DFT results

Compound  Symmetry  Case  Method  Remark  Result
monoclinic hafnia  #14  F-La pair (FO–LaHf), charge 0, on the O site with 3 Hf at 2.04 to 2.14 Å, atom: F with 2 Hf at 2.17 Å, 1 La at 2.46 Å and 6 O at 2.62 to 2.75 Å, part of the defect  HSE06 ΔSCF on r2SCAN geometries  such values missed their lab check, which had only other elements  F 1s core-level binding energy shift relative to substitutional F on the O site in charge state +1 -0.54 eV
SiO₂(101) (α-cristobalite, OSiMe3: 2.4 nm⁻², OH: 2.4 nm⁻²)  -  F atom (bonded to C of the surface) of reacted ClF3 (split into CH3Cl (with CH3 from the slab, with no bond to the surface), CH3F (with CH3 from the slab, with no bond to the surface) and 2 × F (on Si)), surface coverage 0.61 nm⁻²  HSE06 ΔSCF on r2SCAN+rVV10 geometries  not checked against measurements; one of several forms of this termination; other products may be lower  core-level F 1s binding-energy shift relative to F bonded to Cl in gaseous ClF₃, a mean over 3 such atoms -1.56 eV
corundum (aluminum oxide)  -  F-La pair (FO–LaAl), charge +1, atom: F with 3 Al at 1.92 to 2.17 Å and 1 La at 2.57 Å, part of the defect  PBEsol ΔSCF on r2SCAN geometries  such values missed their lab check, which had only other elements  F 1s core-level binding energy shift relative to substitutional F on the O site in charge state +1 -0.44 eV
cubic yttria  #206  F-Si pair (FO–SiY), charge -2, on the Y site with 6 O at 2.25 to 2.33 Å, atom: F with 3 Y at 2.19 to 2.39 Å and 4 O at 2.69 to 2.76 Å, part of the defect  HSE06 ΔSCF on r2SCAN geometries  such values missed their lab check, which had only other elements  F 1s core-level binding energy shift relative to substitutional F on the O site in charge state +1 -2.13 eV